First-principles data

When the aqueous cleavage of the Si-O bond of Si(OH)3-OPO(OH)2 (a cluster model of phosphosilicate glass) by acid hydrolysis with H3O⁺ (3 further explicit waters, etchant at 1 mol/L, associative path) is calculated with PBE0-D3(BJ)/SMD//B3LYP-D4 (remark: this method missed its lab check; in ωB97M-V/SMD it lies below a neighboring minimum, so is no barrier from that side; probably too high, as the hydronium must stay beside the bond), the first transition-state free energy referenced to the reactants at infinite separation (silicon–oxygen bond formation, 25 °C) is 37.0 kJ mol⁻¹, the relative free energy of the second transition structure (H transfer) at 25 °C, with the sum of the isolated reactants set to zero is 43.5 kJ mol⁻¹ and the TS3 free energy vs. free reactants (Si-O bond rupture, 25 °C) is 51.2 kJ mol⁻¹. When NH2 on F-terminated wurtzite ZnO(10-10), 11.9 F per nm² (coverage 0.75 per nm², intact) is calculated with HSE06-D3//r2SCAN+rVV10 (remark: not checked against measurements; the program warned about an electronic state; the gap nearly closes, so it's sensitive to the cell and method; the surface is metastable, as it has a lower form; a bond of the surface opens), the electronic adsorption energy ΔE_ads, exothermic negative is -0.18 eV. We ran scalar-relativistic CCSD(T) on an isolated pair of neutral H and Zn atoms (lowest electronic state found, relative to the separate atoms) (remark: not checked against measurements) and found that its interaction potential at an internuclear distance of 0.25 Å is 407.0 eV, its interaction potential at an internuclear distance of 0.3 Å is 261.7 eV, its interaction potential at an internuclear distance of 0.35 Å is 174.8 eV, its interaction potential at an internuclear distance of 0.4 Å is 121.0 eV, its interaction potential at an internuclear distance of 0.45 Å is 86.48 eV and its interaction potential at an internuclear distance of 0.5 Å is 63.51 eV. We ran ωB97M-V//ωB97X-D3(BJ) on the gas-phase dissociation W(iPr)F5⁺ (in loosely held pieces) → W(iPr)F4⁺ + F (remark: not checked against measurements; DFT may falsely share the charge between the ion's pieces) and found that its dissociation energy (T = 0 K) is 3.75 eV. When the transition state of the gas-phase reaction HN(CH3)2 + SiH(NH2)3 → H2 + Si(NH2)3(N(CH3)2) (singlet path; second reactant: a molecular model of a hydride on nitride; surface modeled: silicon nitride) is calculated with ωB97X-D3(BJ), the Si-N distance (forming bond) is 1.87 Å and the Mayer bond order (MBO) of the Si–N bond being formed is 0.69. When the reaction Ru(acac)2(CO)2* + H* → Ru(acac)(CO)2* + Hacac* on Ru(0001) (Hacac: acetylacetone (enol), acac: acetylacetonate) is calculated with optB88-vdW//rev-vdW-DF2 (remark: the same calculation in rev-vdW-DF2 missed its lab check; a lower path, on which other bonds change too, may exist; only an estimate, as no saddle converged), the transition-state energy relative to the separately adsorbed reactants is 1.07 eV. When antipolar orthorhombic (Pbca) HfO2 doped with 6.25 cat.% Ni, charge-compensated by oxygen vacancies on 3.12% of the O sites (stress-free, one quasi-random Hf30Ni2O62 cell) is calculated with r2SCAN+rVV10, the CN_eff(Ni) is 4.9, the mean bond length of nickel atoms is 2.062 Å, the CN_eff(Hf) is 6.7, the mean bond length of hafnium atoms is 2.125 Å, the CN_eff(O) is 3.4 and the mean bond length of oxygen atoms is 2.122 Å. We ran ωB97M-V//ωB97X-D3(BJ) on the gas-phase dissociative electron attachment e⁻ + PMe2(iPr) → PMe2⁻ + iPr (remark: not checked against measurements) and found that its thermodynamic threshold (T = 0 K) is 2.32 eV. We ran rev-vdW-DF2//r2SCAN+rVV10 on a neutral In atom on Ga's site in clean β2(2×4)-reconstructed GaAs(001) (2.55 nm² cell) (remark: r2SCAN+rVV10 missed its lab check) and found that its segregation energy from the sixth atomic layer to the second atomic layer (a fourfold site) (negative if favourable) is -0.16 eV, its segregation energy from the sixth atomic layer to the second atomic layer (a threefold site) (negative if favourable) is -0.13 eV and its ΔE_seg (L6 → L4), <0 favourable is -0.15 eV. We ran LAK on r2SCAN geometries on an In atom (bonded to 5 O; 3.24 Å from the defect) at interstitial H (charge -1; as H on metal; nearest metals In at 1.8 Å, Zn at 2.3 Å, Zn at 2.6 Å, Zn at 2.7 Å and In at 3.2 Å) in indium zinc oxide (amorphous, 1 In per 1 Zn) (remark: such values missed their lab check, which had only other elements; a learned potential made the glass; usually not the lowest form at this charge) and found that its ¹¹⁵In NQCC (C_Q) is -164 MHz. When Ruddlesden-Popper Sr4Ti3O10 with 2 Al for Ti and 1 O vacancy in 2 formula units (lowest arrangement found, stress-free, space group Amm2, the ideal Ruddlesden-Popper cell's axes a ≤ b) is calculated with DFT-LDA (remark: not checked against measurements; its symmetry isn't settled; includes local shifts around the defects), the average polar shift of Ti in the a direction is 0.000 Å, the average polar displacement of Ti along b is 0.000 Å, the mean Ti polar displacement along the c axis is 0.033 Å and the ionic polarization calculated from formal charges is 2.4 μC/cm2. When pyridine adsorbed on Ge(100)-(2×1), with one OH and one H on each dimer, and every OH on the same side of the row (coverage 0.78 per nm², intact) is calculated with r2SCAN+rVV10, the energy cost of deforming the surface to its adsorbed geometry is 0.11 eV, the adsorbate preparation energy is 0.01 eV, the interaction energy between the deformed adsorbate and the deformed surface is -0.81 eV and the nonlocal vdW term of the adsorption energy is -0.23 eV. When Si2H6* + Cl* → SiH3SiH2* + HCl* on the Si-terminated IrSi(011) surface (b < a < c) is calculated with rev-vdW-DF2 (remark: not checked against measurements; an adsorbate has partly split), the ΔE_r (each adsorbed species calculated separately) is -0.66 eV. When the C interstitial in corundum-type gallium sesquioxide (in the growth that favours it most, with chemical potentials relative to the elements of 0 eV for C) is calculated with r2SCAN with HSE06 band edges (remark: a lower state may be missing; not checked against measurements), the E_f(q = +2, E_F = E_VBM) is -1.30 eV, the E_f(q = 0, E_F = E_VBM) is 6.77 eV, the E_f(q = -1, E_F = E_VBM) is 10.79 eV and the E_f(q = -2, E_F = E_VBM) is 15.39 eV. We ran RPBE//rev-vdW-DF2 on CHNH* → CNH* + H* on Co(0001) (remark: not checked against measurements) and found that its ΔE_r (each adsorbed species calculated separately) is -0.10 eV. When amorphous gallium zinc oxide (Ga:Zn = 2:1 in atomic ratio) with interstitial hydrogen is calculated with r2SCAN + transition-state theory (remark: a learned potential made the glass; the activation energy is too high, to judge by measurements), the σ(E_a) of the defect diffusivity across samples, q = +1, T = 100–400 °C is 0.10 eV. We ran a collision-limit estimate on CCSD(T)//PBE0-D3(BJ) on the gas-phase reaction CH3F → CH2F + H (remark: not checked against measurements) and found that its log10(k∞,max/s⁻¹) at 200 °C is -29.5, its log10(k∞,max/s⁻¹) at 300 °C is -21.3 and its log10(k∞,max/s⁻¹) at 400 °C is -15.5. When CoI2/CoSi2(111) (Si-terminated) is calculated with detailed balance with unit sticking on rev-vdW-DF2 (remark: this method missed its lab check on binding energies), the log10(k_d/s⁻¹) for desorption at 200 °C is -24.3, the log10(k_d/s⁻¹) for desorption at 300 °C is -17.0 and the log10(k_d/s⁻¹) for desorption at 400 °C is -11.9. When the reaction iPr-dad* → 2 CH3CH(CH3)NCH* on Al/Co-terminated CoAl(110) (iPr-dad: 1,4-diisopropyl-1,4-diazabutadiene) is calculated with harmonic transition-state theory on RPBE//rev-vdW-DF2, the log10 of the rate constant of the forward reaction in s⁻¹ at 200 °C is 9.8, the log10 of the rate constant of the forward reaction in s⁻¹ at 300 °C is 10.4, the log10 of the rate constant of the forward reaction in s⁻¹ at 400 °C is 10.9, the log10 of the reverse rate constant in s⁻¹ at 300 °C, per site at unit coverages is 3.0 and the log10 of the reactive sticking coefficient at 300 °C is -1.8. When the etch step (*Si)2(*SiBr)SiBr → the surface without it + SiBr2(g) (SiBr2 leaving, with its neighbour's Br) on (2×1) Si(100) with Br on every dimer atom, one each (1.18 nm² cell) is calculated with RPBE//r2SCAN+rVV10 (remark: r2SCAN+rVV10 missed its lab check on desorption; for the first to leave a perfect terrace; other bonds change too), the reaction energy to the separated products is 3.73 eV. When an O atom (bonded to 1 In, 1 Ga and 2 Zn; 2.96 Å from the defect) at an O vacancy holding one H (charge +1; as H on metal; the missing O was bonded to 2 In, 1 Ga and 1 Zn; nearest metals Ga at 1.6 Å, Zn at 2.0 Å, In at 2.2 Å, In at 2.6 Å and Zn at 3.3 Å) in a-InGaZnO4 (cooling rate 3 K/ps) is calculated with r2SCAN meta-GGA (remark: not checked against measurements; a learned potential made the glass; without the cell's charged background, about 0.2 eV higher per unit of positive charge; with the core hole its sign may differ), the O 1s XPS binding energy shift (initial-state approximation) referenced to the mean of all O sites in the defect-free film is -0.03 eV and the initial-state chemical shift of the O 1s XPS binding energy from the same atom's defect-free value is 0.10 eV. We ran detailed balance with unit sticking on rev-vdW-DF2 on NO adsorbed on the Mo(110) surface (remark: this method missed its lab check on binding energies) and found that its log10(k_d/s⁻¹) for desorption at 200 °C is -23.5, its log10(k_d/s⁻¹) for desorption at 300 °C is -16.5 and its log10(k_d/s⁻¹) for desorption at 400 °C is -11.5. We ran ωB97X-D3(BJ) on gaseous MnCl⁺ (sextet, cation of: manganese monochloride) and found that its charge on the Mn atom from Hirshfeld population analysis (HPA) is 1.07 e, its charge on the Cl atom from Hirshfeld population analysis (HPA) is -0.07 e, its Mn Hirshfeld spin population is 4.79 and its Cl Hirshfeld spin population is 0.21. When an F atom (in C4F3; bonded to C; one of 3 alike) of reacted hexafluorobutadiene (split into 3 × F (on W) and C4F3 (on W)) on bare W(110) (coverage 0.88 per nm²) is calculated with RPBE ΔSCF on r2SCAN+rVV10 geometries (remark: not checked against measurements; other products may be lower), the F 1s binding energy plus the adsorbate-free surface's work function, minus the 1s binding energy of F bonded to C in gaseous C4F6 at 1.31 Å from its heavy neighbor is -4.32 eV. We ran HISS on one H2O molecule incorporated in a-In2O3 (intact or as two OH groups) (Fermi level at the conduction band minimum, against water vapour) (remark: a learned potential made the glass; not checked against measurements, and a related check on crystals missed; without dispersion) and found that its standard deviation over sites beside voids of the formation energy (charge 0, as two hydroxyls) is 0.34 eV and its standard deviation over sites beside voids of the formation energy (charge 0, as a whole molecule) is 0.27 eV. We ran ωB97M-V//ωB97X-D3(BJ) on the gas-phase dissociation dmp → (CH3)2NCH2CHCH2 + H (parent molecule: 3-dimethylaminopropyl radical) (remark: not checked against measurements) and found that its D_0 is 1.40 eV. We ran HSE06 hybrid DFT on oxygen vacancy (V_O) close to the interface between amorphous ZrO2 and amorphous SiO2 (3.1 Å into the amorphous SiO2 from interface 1, at a site bonded to 2 Si, Fermi level at the VBM of amorphous ZrO2, against O2 molecules) (remark: one site in one model; not checked against measurements) and found that its defect formation energy E_f for q = +2 is 0.31 eV, its defect formation energy E_f for q = +1 is 3.62 eV and its defect formation energy E_f for q = 0 is 6.02 eV. We ran r2SCAN with spin–orbit coupling on intermetallic LaRh3Ga2 in P6/mmm, No. 191 (r2SCAN structure) and found that its Sharvin conductance per unit area through the (0001) plane is 0.972 ×10¹⁵ S/m², its Sharvin conductance per unit area through the (10-10) plane is 0.375 ×10¹⁵ S/m², its Sharvin conductance per unit area through the (11-20) plane is 0.372 ×10¹⁵ S/m² and its Sharvin conductance per unit area through the (10-11) plane is 0.852 ×10¹⁵ S/m². We ran DFT (PBEsol) on the 180° polarization domain wall on (31-40) in wurtzite-structure LiI (an IDB* with a kink every 3½ cells, whose step moves those kinks) (remark: not checked against measurements) and found that its domain wall energy per unit area is 25.6 mJ/m², its Peierls energy barrier for one-step translation of the whole domain wall is 14.6 mJ/m² and its ΔP (across the wall) is 44.6 μC/cm2. We ran CCSD(T)//PBE0-D3(BJ) on the gas-phase reaction CaEt2 → CaHEt + C2H4 (remark: not checked against measurements) and found that its enthalpy change of the reaction at 298 K is 87.7 kJ mol⁻¹. When one Ar atom in OSG (SiCOH) with two methyl groups per three Si atoms (modeled as Si27C18O45H54) (at one cell's bottleneck, centred 1.8 Å from the nearest atom of the undisturbed glass, closest contact Ar to H 2.74 Å) is calculated with transition-state theory on r2SCAN+rVV10 (remark: not checked against measurements; the glass is a bond-switching model; uncertain by an order of magnitude or more; a real film may be far more permeable), the log10 permeability coefficient (mol m⁻¹ s⁻¹ Pa⁻¹) for that cell at 25 °C, dilute gas is -15.0, the log10 permeability coefficient (mol m⁻¹ s⁻¹ Pa⁻¹) for that cell at 200 °C, dilute gas is -14.3 and the log10 permeability coefficient (mol m⁻¹ s⁻¹ Pa⁻¹) for that cell at 400 °C, dilute gas is -14.0. We ran r2SCAN+rVV10 on tetrakis(tert-butoxo)hafnium adsorbed on a full inhibitor layer of 3-hexyne (bound by hexyne → C6H9* + ½ H2; 2.7 per nm²) on bare Cu(111) surface (1.48 nm² cell) (remark: not checked against measurements; the inhibitors move aside, over an unknown barrier) and found that its adsorption energy for molecular (undissociated) adsorption, negative if favorable is -1.05 eV.